Computed values

Crystal	Case	Method	Remark	Result
bare monoclinic HfO2(001)	surface Hf atom (bonded to 5 O, and to O of the adsorbate; 0.8 Å below the adsorbate-free surface's top heavy atom) beside intact adsorbed H2O, coverage 0.95 per nm²	r²SCAN ΔSCF on r²SCAN+rVV10 geometries	its lab check passed, but had no case like this; the surface is metastable, as it has a lower form; at best metastable, as a reacted form is lower; less sure for a transition metal in a compound	core-level Hf 4f7/2 binding-energy shift (relative to the substrate's own line) 0.14 eV; initial-state part of the Hf 4f7/2 shift (relative to the substrate's own line) -0.06 eV; final-state (screening) part of the Hf 4f7/2 shift (relative to the substrate's own line) 0.20 eV
a-SiO₂ (4.1 Si-CH₃/nm²)	Hf atom (in C12H28HfO4; bonded to 4 O, and to O of the surface) of reacted Hf(OiPr)4 (split into C9H21HfO3 (on O) and C3H7O (on Si)), 0.34 nm⁻² coverage	r²SCAN ΔSCF on r²SCAN+rVV10 geometries	not checked against measurements; one small patch, and a learned potential made the glass; other products may be lower; less sure for a transition metal in a compound	core-level Hf 4f7/2 binding-energy shift (relative to Hf bonded to 4 O in gaseous Hf(OiPr)4) 0.02 eV; initial-state part of the Hf 4f7/2 shift (relative to Hf bonded to 4 O in gaseous Hf(OiPr)4) 0.57 eV; final-state (screening) part of the Hf 4f7/2 shift (relative to Hf bonded to 4 O in gaseous Hf(OiPr)4) -0.55 eV